- Al(111) clean surface, reaction Me* + H* → CH4 (ligand's removal by adsorbed hydrogen; following CH4 → Me* + H*), 1.10 nm² surface cell: r2SCAN+rVV10 (remark: not checked against measurements) activation barrier 0.97 eV, reverse barrier (from the adsorbed products) 1.81 eV
- 5-coordinate surface site on α-AlF3(01-12), ligand transfer F* + AlCl(CH3)2 → CH3* + AlFCl(CH3), which hands CH3 to a top Al atom (originally bonded to 5 F), 1.92 nm² surface cell: RPBE//r2SCAN+rVV10 (remark: r2SCAN+rVV10 missed its lab check on barriers; a higher saddle may lie on the way; a lower path may exist; the saddle may be that of another motion) activation barrier (from the adsorbed state) 1.10 eV, transition-state energy (relative to the separated reactants) 0.11 eV, reverse barrier (from the adsorbed products) 0.36 eV
- H-terminated Si(100)-(2×1) with one H per dimer atom, reaction Si-H* + SiH2(NHtBu)2 → Si-NHtBu* + SiH3(NHtBu) (ligand's swap with surface hydrogen), 1.18 nm² supercell: HSE06-D3(BJ)//r2SCAN+rVV10 with a ωB97M-V cluster correction (remark: not checked against measurements) activation barrier (from the adsorbed state) 1.53 eV, transition-state energy (relative to the separated reactants) 0.86 eV, reverse barrier (from the adsorbed products) 1.30 eV, overall barrier (largest rise from any state to a later one, desorption included) 1.53 eV
- bare Cu(111), reaction F* + BF2* → BF3 (ligand's removal by a reducing agent's fragment; following BF3 → BF2* + F*; the grafted B is bonded to two Cu of the surface), 0.88 nm² cell: r2SCAN+rVV10 (remark: not checked against measurements) activation barrier 0.28 eV, reverse barrier (from the adsorbed products) 1.40 eV
- a-SiO2 (4.1 F/nm²), etch step (*O)2SiF2 + CH3F(g) → (*O)SiF3 + *OCH3 (CH3F breaking the Si-O back bond; once the site has reacted with 1 HF), cleavage of the 1.60 Å bond of the Si initially coordinated by F at 1.56 and 1.57 Å and O at 1.60 and 1.60 Å, cell area 1.45 nm²: HSE06-D3(BJ)//r2SCAN+rVV10 with a ωB97M-V cluster correction (remark: r2SCAN+rVV10 missed its lab check on barriers; one patch of a glass that a learned potential made; one site of one small amorphous model; the surface is metastable, as it has a lower form) activation barrier (from the adsorbed state) 2.52 eV, transition-state energy (relative to the separated reactants) 2.23 eV, reverse barrier 2.65 eV, overall barrier (largest rise from any state to a later one) 2.52 eV
- β-Si3N4(0001) with respective NH2 and NH surface densities of 6.0 and 6.0 nm⁻², reaction N-Zr(C5H5)(NH2)2* + NH3 → N-Zr(NH2)3* + CpH (co-reactant's ligand exchange; following N-H* + ZrCp(NMe2)3 → N-Zr(C5H5)(NMe2)2* + HNMe2 and then N-Zr(C5H5)(NMe2)2* + NH3 → N-Zr(C5H5)(NH2)(NMe2)* + HNMe2 and then N-Zr(C5H5)(NH2)(NMe2)* + NH3 → N-Zr(C5H5)(NH2)2* + HNMe2; the grafted Zr is bonded to one NH of the surface), 1.50 nm² supercell: RPBE//r2SCAN+rVV10 (remark: r2SCAN+rVV10 missed its lab check on barriers; a higher saddle may lie on the way) activation barrier (from the adsorbed state) 1.62 eV, transition-state energy (relative to the separated reactants) 1.59 eV, reverse barrier (from the adsorbed products) 0.85 eV
- half-SH, half-H terminated Ge(100)-(2×1) surface (one of each per dimer, every SH on the same side of the row), etch step (*Ge)2(*GeH)Ge(SH) + H2O(g) + H2O(g) → (*Ge)2(*GeH)Ge(OH) + H2O(g) + H2S(g) (H2O replacing SH, with a second H2O as the proton's relay), site Ge with starting Ge–S and Ge–Ge distances of 2.26 and 2.45, 2.46, 2.50 Å, cell 1.28 nm²: HSE06-D3(BJ)//r2SCAN+rVV10 (remark: r2SCAN+rVV10 missed its lab check on barriers) activation barrier (from the adsorbed state) 1.36 eV, transition-state energy (relative to the separated reactants) 0.39 eV, reverse barrier (from the adsorbed products) 0.11 eV, overall barrier (largest rise from any state to a later one, desorption included) 1.59 eV
- TiN(111)-Ti termination, bare, etch step CH3F(g) → CH3 (on 3 Ti) + F (on 3 Ti) (CH3F breaking its C-F bond), 0.93 nm² surface cell: r2SCAN+rVV10 (remark: not checked against measurements; its electronic state is in doubt; r2SCAN+rVV10's magnetism here may be an artefact) activation barrier (from the adsorbed state) 0.27 eV, reverse barrier 4.48 eV
- GaF3(01-12) at its fivefold site, ligand transfer F* + Hhfac → hfac* + HF, which hands hfac to a top Ga atom (originally bonded to 5 F), 2.01 nm² cell: ωB97M-V//r2SCAN+rVV10 (remark: r2SCAN+rVV10 missed its lab check on barriers; a lower path may exist) activation barrier (from the adsorbed state) 1.63 eV, transition-state energy (relative to the separated reactants) 0.02 eV, reverse barrier (from the adsorbed products) 1.21 eV
- hydroxylated α-Al2O3(0001) (15.3 bridging OH nm⁻²), reaction O-H* + O-In(OH)2* → (O)2In(OH)* + H2O (condensation; following O-H* + InMe3 → O-InMe2* + CH4 and then O-InMe2* + H2O → O-InMe(OH)* + CH4 and then O-InMe(OH)* + H2O → O-In(OH)2* + CH4; the grafted In is bonded to one O and two OH of the surface), 1.37 nm² supercell: rev-vdW-DF2//r2SCAN+rVV10 (remark: not checked against measurements) activation barrier 0.72 eV, reverse barrier (from the adsorbed products) 0.11 eV, overall barrier (largest rise from any state to a later one, desorption included) 1.25 eV
- m-ZrO2(-111), clean surface, ligand transfer O* + PCl3 → O-PCl2* + Cl*, which hands Cl to a top Zr atom (originally bonded to 6 O), 1.33 nm² surface cell: rev-vdW-DF2//r2SCAN+rVV10 (remark: not checked against measurements; a higher saddle may lie on the way; a lower path may exist; other bonds change too; the saddle may be that of another motion) activation barrier (from an intermediate) 1.16 eV, transition-state energy (relative to the separated reactants) 0.26 eV, reverse barrier (from an intermediate) 2.92 eV, overall barrier (largest rise from any state to a later one) 1.16 eV
- porous OSG low-k dielectric (SiCOH) with Si:CH3 = 3:2 (represented by Si27C18O45H54), reaction Si-CH3 + HBr → Si-Br + CH4 of one molecule with one Si-CH3 bond, at the bond with the lowest TS energy found: r2SCAN on r2SCAN+rVV10 geometries (remark: barely checked against measurements; the glass is a bond-switching model; probably about 0.2 eV too low, to judge by coupled cluster on molecules) activation barrier (from the molecule's lowest state beside the bond) 1.67 eV
- clean GaP(110) surface, etch step *PH2 + *PH → *P + PH3(g) (PH3 forming from PH2 and a neighbouring PH; once the site has reacted with 3 HF), 1.25 nm² surface cell: HSE06-D3(BJ)//r2SCAN+rVV10 (remark: not checked against measurements; the initial surface may have a lower form) activation barrier 0.84 eV
- bare InAs(001)-β2(2×4), reaction Al(CH3)3(g) → Al(CH3)2* + CH3* (dissociative adsorption; Al(CH3)2 goes to the As atom and CH3 to the In atom) at a threefold atom at the trench's edge and the dimer atom that it bears (bare In and bare As), 2.96 nm² surface cell: r2SCAN+rVV10 (remark: this method missed its lab check on barriers) activation barrier (from the adsorbed state) 0.12 eV, transition-state energy (relative to the separated reactants) -0.89 eV, reverse barrier 0.02 eV
- Hf2Si2O5N2 in the amorphous state, reaction Si-O + NH3 → Si-NH2 + H-O of one molecule with one Si-O bond, at one 1.61 Å bond picked for a low product, with the attacked Si bonded to 3 O and 1 N, and the leaving O to 1 Si and 1 Hf at an angle of 97° to the bond: PBE0-D3(BJ) on r2SCAN+rVV10 geometries (remark: barely checked against measurements; a learned potential made the glass; other bonds change too; probably about 0.2 eV too low, to judge by coupled cluster on molecules; the search is unsure in glasses with a metal; the highest of 2 saddles; includes the molecule's move from another atom, where it may react more easily) activation barrier (from the molecule's lowest state beside the bond) 1.51 eV
- otherwise adsorbate-free AlAs(110) surface, reaction Ga(C2H5)2* → GaC2H5* + H* + C2H4(g) (β-hydride elimination; the group's β H atom goes to a surface Al atom that is three or more bonds from its site) at two bonded surface atoms (Al-H and As-Ga(C2H5)2), 1.36 nm² surface cell: rev-vdW-DF2//r2SCAN+rVV10 (remark: not checked against measurements) activation barrier 1.19 eV, reverse barrier (from the adsorbed products) 0.52 eV, overall barrier (largest rise from any state to a later one, desorption included) 1.19 eV
- otherwise clean InP(111)A with the 2×2 reconstruction, reaction AsH3(g) + Cl* → AsH2* + HCl(g) (exchange with a surface group; the molecule's H atom bonds to the surface group's Cl atom, and the rest of the molecule stays on the surface) at a surface In atom, P-H at a neighbouring site, 1.80 nm² periodic surface cell: HSE06-D3(BJ)//r2SCAN+rVV10 (remark: not checked against measurements; the barrier may be largely the molecule's release from another site; the saddle may be that of another motion) activation barrier (from the adsorbed state) 1.11 eV, transition-state energy (relative to the separated reactants) 0.44 eV, reverse barrier (from the adsorbed products) 0.10 eV, overall barrier (largest rise from any state to a later one, desorption included) 1.52 eV
- hydroxylated anatase TiO2(001), with 4.7 terminal OH per nm², reaction O-H* + Sn(NMe2)4 → O-Sn(NMe2)3* + HNMe2 (first ligand exchange), 1.28 nm² cell: r2SCAN+rVV10 (remark: this method missed its lab check on barriers; a barrierless path may exist; a higher saddle may lie on the way; the saddle covers only a later part of the step) activation barrier (from the start of the path) 0.09 eV, transition-state energy (relative to the separated reactants) -1.65 eV
- amorphous Si2N2O with NH2, OH and NH surface densities of 1.7, 3.4 and 3.4 nm⁻², respectively, etch step (*N)(*O)2Si(NH2) + H2O(g) → (*N)(*O)2Si(OH) + NH3(g) (H2O replacing NH2), cleavage of the 1.71 Å bond of the Si initially coordinated by O at 1.63 and 1.64 Å and N at 1.71 and 1.72 Å, cell area 1.18 nm²: HSE06-D3(BJ)//r2SCAN+rVV10 (remark: r2SCAN+rVV10 missed its lab check on barriers; its edge-sharing tetrahedra may be unusually reactive; one patch of a glass that a learned potential made; one site of one small amorphous model; the surface is metastable, as it has a lower form) activation barrier (from the adsorbed state) 1.44 eV, transition-state energy (relative to the separated reactants) 0.58 eV, reverse barrier (from the adsorbed products) 1.48 eV
- otherwise adsorbate-free InN(11-20) surface, reaction H2(g) + C2H5* → H* + C2H6(g) (exchange with a surface group; the molecule's H atom bonds to the surface group's C atom, and the rest of the molecule stays on the surface) at a surface In atom, N-H at a neighbouring site, 1.40 nm² periodic surface cell: ωB97M-V//r2SCAN+rVV10 (remark: not checked against measurements) activation barrier (from the adsorbed state) 1.74 eV, transition-state energy (relative to the separated reactants) 1.56 eV, reverse barrier (from the adsorbed products) 2.20 eV, overall barrier (largest rise from any state to a later one, desorption included) 1.74 eV
- OH-terminated β-Ga2O3(010) with 5.8 terminal OH/nm² plus 5.8 bridging OH/nm², reaction O-H* + Ga(NEt2)3 → O-Ga(NEt2)2* + HNEt2 (first ligand exchange), 1.37 nm² surface cell: rev-vdW-DF2//r2SCAN+rVV10 (remark: r2SCAN+rVV10 missed its lab check on barriers) activation barrier (from the adsorbed state) 0.10 eV, transition-state energy (relative to the separated reactants) -1.40 eV, reverse barrier (from the adsorbed products) 0.05 eV
- SiOCN (amorphous, 11 at% H, model formula Si40O40N18C10H14), reaction Si-N + H2S → Si-SH + H-N of one molecule with one Si-N bond, at the bond with the lowest TS energy found: r2SCAN on r2SCAN+rVV10 geometries (remark: barely checked against measurements; the glass is a bond-switching model; probably about 0.2 eV too low, to judge by coupled cluster on molecules; the attacked bond doesn't fully break) activation barrier (from the molecule's lowest state beside the bond) 0.69 eV
- amorphous TiSi2O6, reaction Si-O + H2O → Si-OH + H-O of one molecule with one Si-O bond, at one 1.61 Å bond picked as typical, with the attacked Si bonded to 4 O, and the leaving O to 2 Si at an angle of 134° to the bond: rev-vdW-DF2 on r2SCAN+rVV10 geometries (remark: barely checked against measurements; a learned potential made the glass; other bonds change too; probably about 0.2 eV too low, to judge by coupled cluster on molecules; the search is unsure in glasses with a metal; includes the molecule's move from another atom, where it may react more easily; the attacked bond doesn't fully break) activation barrier (from the molecule's lowest state beside the bond) 2.01 eV
- CuCl(110), ligand transfer Cl* + CH3COOH → CH3COO* + HCl, which hands CH3COO to a top Cu atom (originally bonded to 3 Cl), 1.60 nm² surface cell: r2SCAN+rVV10 (remark: this method missed its lab check on barriers; no saddle was found; the ligand ends on another atom; the product has a lower form; the whole slab distorted, so it may not be the real surface) activation barrier (from the adsorbed state) 1.62 eV
- O(2×1)/W(110) (θ = 0.50 ML, threefold hollow), reaction Ti(NMe2)4 → Ti(NMe2)3* + NMe2* (dissociative adsorption), 1.13 nm² surface cell: rev-vdW-DF2//r2SCAN+rVV10 (remark: r2SCAN+rVV10 missed its lab check on barriers) activation barrier (from the adsorbed state) 0.12 eV, transition-state energy (relative to the separated reactants) -1.34 eV, reverse barrier 0.83 eV, overall barrier (largest rise from any state to a later one) 0.12 eV
- (2×1) Si0.5Ge0.5(100) with one hydrogen atom chemisorbed on each atom of the surface dimers, etch step (*Si)2SiH2 → the surface without it + SiH2(g) (SiH2 leaving; once the site has reacted with 1 H2), initial d(Si–H) = 1.49 and 1.49 Å, d(Si–Si) = 2.35 and 2.35 Å at the reacting Si, 2.35 Å bond cleaved, 1.22 nm² supercell: rev-vdW-DF2//r2SCAN+rVV10 (remark: r2SCAN+rVV10 missed its lab check on barriers; no saddle was found; one random arrangement of the alloy) activation barrier 4.37 eV
- AlN(10-10), with one NH2 on each top Al and one H on each top N, reaction N-H* + BCl3 → N-BCl2* + HCl (first ligand exchange), 0.93 nm² cell: r2SCAN+rVV10 (remark: this method missed its lab check on barriers) activation barrier (from the adsorbed state) 0.28 eV, transition-state energy (relative to the separated reactants) -1.45 eV, reverse barrier (from an intermediate) 0.22 eV
- amorphous InGaZnO4, reaction In-O + NH3 → In-NH2 + H-O of one molecule with one In-O bond, at the bond with the lowest transition state found: PBE0-D3(BJ) on r2SCAN+rVV10 geometries (remark: barely checked against measurements; a learned potential made the glass; probably about 0.2 eV too low, to judge by coupled cluster on molecules; the search is unsure in glasses with a metal; includes the molecule's move from another atom, where it may react more easily) activation barrier (from the molecule's lowest state beside the bond) 0.34 eV
- GeSe2 in the amorphous state, reaction Ge-Se + HBr → Ge-Br + H-Se of one molecule with one Ge-Se bond, for one 2.39 Å Ge–Se bond chosen for its low-energy transition state, attacked Ge coordinated by 4 Se, leaving Se by 2 Ge, Ge–Se–Ge angle 103°: PBE0-D3(BJ) on r2SCAN+rVV10 geometries (remark: barely checked against measurements; a learned potential made the glass; probably about 0.2 eV too low, to judge by coupled cluster on molecules; the highest of 3 saddles; a higher saddle may lie on the way) activation barrier (from the molecule's lowest state beside the bond) 0.63 eV
- otherwise clean AlSb(110), reaction C2H5* → H* + C2H4(g) (β-hydride elimination; the group's β H atom goes to a surface Sb atom that is bonded to its site) at two bonded surface atoms (Al-C2H5 and bare Sb), 1.61 nm² cell: r2SCAN+rVV10 (remark: not checked against measurements) activation barrier 1.79 eV, reverse barrier (from the adsorbed products) 0.44 eV, overall barrier (largest rise from any state to a later one, desorption included) 2.09 eV
- NH2/H-terminated GaN(10-10) (one NH2 per surface Ga, one H per surface N), reaction NH2* + H2O2 → OOH* + NH3 (surface group's replacement), 0.99 nm² supercell: rev-vdW-DF2//r2SCAN+rVV10 (remark: not checked against measurements) activation barrier (from the adsorbed state) 0.80 eV, transition-state energy (relative to the separated reactants) -0.02 eV, reverse barrier (from an intermediate) 0.29 eV
- hydroxylated monoclinic HfO2(-111), with 2.3 terminal OH and 2.3 bridging OH per nm², reaction O-H* + O-Si(SiCl3)Cl2* → (O)2Si(SiCl3)Cl* + HCl (later ligand exchange; following O-H* + Si2Cl6 → O-Si(SiCl3)Cl2* + HCl; the grafted Si is bonded to one OH of the surface; SiCl3 = trichlorosilyl), 1.31 nm² cell: r2SCAN+rVV10 (remark: this method missed its lab check on barriers; a surface group had already gained or lost an atom, unlike in the equation; the saddle covers only part of the step; the starting fragment isn't quite the equation's) activation barrier 0.75 eV, overall barrier (largest rise from any state to a later one, desorption included) 1.31 eV